Simulation summary

## Si3Ge (P-4m2) at a substitutional B doping level of 1.5×10²¹/cm³ (4.17% of Si positions), ordered alloy, periodic array of neutral dopants, site beside 4 Si, at the undoped r2SCAN lattice, site symmetry -42m, no spin-orbit coupling
HSE06 on r2SCAN geometries results
remark: not checked against measurements; another form is close in energy, and other methods may prefer it
number of free holes per dopant: 1

## P-site-doped InP (F-43m) with 7.3×10²⁰ C atoms per cm³ (3.7% of that sublattice), periodically repeated neutral impurity, at the pure host's r2SCAN+rVV10 lattice constants, SOC not included
LAK on r2SCAN geometries results
remark: not checked against measurements
number of free holes per dopant: 1

## Ga-substituted 4H-SiC (P63mc, 2.08% of Si atoms replaced, dopant density 1.0×10²¹ cm⁻³), periodic supercell, dopant charge state q = 0, h site next to 4 C, undoped r2SCAN cell parameters, site point group 3m, SOC not included
HSE06 on r2SCAN geometries results
remark: not checked against measurements; another form is close in energy, and other methods may prefer it
number of free holes per dopant: 1

## Ge-site-doped SiGe (F-43m) with 8.7×10²⁰ Ga atoms per cm³ (3.7% of that sublattice), atomically ordered alloy, neutral dopants on a regular lattice, r2SCAN cell of the dopant-free crystal, SOC off
LAK on r2SCAN geometries results
remark: not checked against measurements
number of free holes per dopant: 1

## GaN (P63mc) with Zn on 6.25% of the Ga sites (2.7×10²¹ cm⁻³), periodic array of neutral dopants, at the undoped r2SCAN lattice, no spin-orbit coupling
LAK on r2SCAN geometries results
remark: not checked against measurements; one dopant per cell can't show mixed charge states
number of free holes per dopant: 1

## cubic SiC (3C, F-43m) with 3.12% of the silicon atoms replaced by aluminum (1.5×10²¹ cm⁻³), periodically doped with neutral impurities, r2SCAN cell parameters from before doping, excluding SOC
r2SCAN results
remark: not checked against measurements
number of free holes per dopant: 1

## Ge-site-doped SiGe (F-43m) with 2.2×10²⁰ Al atoms per cm³ (0.926% of that sublattice), atomically ordered alloy, neutral dopants on a regular lattice, r2SCAN cell of the dopant-free crystal, SOC off
LAK on r2SCAN geometries results
remark: not checked against measurements
number of free holes per dopant: 1

## B-substituted SiGe (F-43m, Ge-site dopant fraction 6.25%, dopant concentration 1.5×10²¹ cm⁻³), atomically ordered alloy, neutral dopants on a regular lattice, r2SCAN cell of the dopant-free crystal, SOC off
HSE06 on r2SCAN geometries results
remark: not checked against measurements
number of free holes per dopant: 1
theoretical band gap of the undoped host: 1.091 eV

## Ga-site-doped GaAs (F-43m) with 8.1×10²⁰ Be atoms per cm³ (3.7% of that sublattice), periodically doped with neutral impurities, r2SCAN cell parameters from before doping, excluding SOC
TASK on r2SCAN geometries results
remark: not checked against measurements
number of free holes per dopant: 1

## SiGe (F-43m) with B on 0.926% of the Si sites (2.2×10²⁰ cm⁻³), ordered alloy, periodic array of neutral dopants, at the undoped r2SCAN lattice, no spin-orbit coupling
TASK on r2SCAN geometries results
remark: not checked against measurements
number of free holes per dopant: 1

## Ge (Fd-3m) doped with 0.463 at.% substitutional In (2.0×10²⁰ cm⁻³), periodic neutral impurities, r2SCAN lattice of the undoped host, spin-orbit coupling neglected, conduction band minimum taken at the L point
r2SCAN results
remark: not checked against measurements
number of free holes per dopant: 1

## 2H-WS2 (P63/mmc) with 12.5% of the W atoms replaced by Nb (2.3×10²¹ cm⁻³), layered bulk, neutral dopants in a periodic supercell, undoped r2SCAN+rVV10 lattice parameters, without SOC
r2SCAN on r2SCAN+rVV10 geometries results
remark: not checked against measurements
number of free holes per dopant: 1

## 2H-WSe2 (P63/mmc) with 6.25% of the Se atoms replaced by As (2.0×10²¹ cm⁻³), layered bulk, neutral dopants in a periodic supercell, undoped r2SCAN+rVV10 lattice parameters, without SOC
r2SCAN on r2SCAN+rVV10 geometries results
remark: not checked against measurements
number of free holes per dopant: 1

## Ge (Fd-3m) with B on 0.463% of the Ge sites (2.0×10²⁰ cm⁻³), periodic array of neutral dopants, at the undoped r2SCAN lattice, no spin-orbit coupling, conduction band edge taken at L
TASK on r2SCAN geometries results
remark: not checked against measurements
number of free holes per dopant: 1

## Si3Ge (P-4m2) at a substitutional Ga doping level of 1.5×10²¹/cm³ (4.17% of Si positions), ordered alloy, periodic array of neutral dopants, site beside 2 Si and 2 Ge, at the undoped r2SCAN lattice, site symmetry mm2, no spin-orbit coupling
HSE06 on r2SCAN geometries results
remark: not checked against measurements; another form is close in energy, and other methods may prefer it
number of free holes per dopant: 1

## B-substituted SiGe (F-43m, Si-site dopant fraction 6.25%, dopant concentration 1.5×10²¹ cm⁻³), atomically ordered alloy, neutral dopants on a regular lattice, r2SCAN cell of the dopant-free crystal, SOC off
r2SCAN results
remark: not checked against measurements
number of free holes per dopant: 1

## 2H-WS2 (P63/mmc) with V on 4.17% of the W sites (7.7×10²⁰ cm⁻³), bulk layered crystal, periodic array of neutral dopants, at the undoped r2SCAN+rVV10 lattice, no spin-orbit coupling
TASK on r2SCAN+rVV10 geometries results
remark: not checked against measurements
number of free holes per dopant: 1